Within r²SCAN, CaGe2O5 (P-1, triclinic) (+1% biaxial strain in the (100) plane) is found to have a lowest optical phonon at the zone centre (negative if imaginary) of 100.2 cm⁻¹.